Simulation summary

* 4H-carborundum, C vacancy defect (Vac_C), polytype 4H, defect charge 0, C position with 4-fold Si coordination at 1.89 Å: r2SCAN (remark: such values missed their lab check) ΔEB(C 1s) w.r.t. perfect bulk (initial-state approx., 1 atom, 2.9 Å from defect center) 0.43 eV, initial-state C 1s core-level binding-energy shift relative to the perfect crystal, averaged over 3 atoms 3.0 Å from the defect center 0.44 eV, initial-state C 1s core-level binding energy shift relative to the pristine crystal, averaged over 5 atoms at 3.1 Å from the defect center (lower value of 2 inequivalent site types at that distance) -0.06 eV, average initial-state C 1s core-level shift (CLS, binding-energy scale) from pristine bulk for 3 atoms in the shell 3.1 Å from the defect center, higher in value of the shell's 2 environments -0.01 eV